Calculated properties

Ge(111), with one H on each top Ge atom, etch step (*Ge)Ge(OH)3 + HCl(g) → *GeH + GeCl(OH)3(g) (HCl breaking the last Ge-Ge back bond), 1.25 nm² cell by r²SCAN+rVV10 → Ge-Cl distance at the transition state (a bond that the reaction forms) 2.82 Å, Ge-H distance at the transition state (a bond that the reaction forms) 1.83 Å, chlorine–hydrogen separation in the transition state for the bond that breaks 1.87 Å, scissile Ge–Ge bond length in the transition-state geometry 2.78 Å, lower bound for the imaginary wavenumber at the transition state 590 cm^-1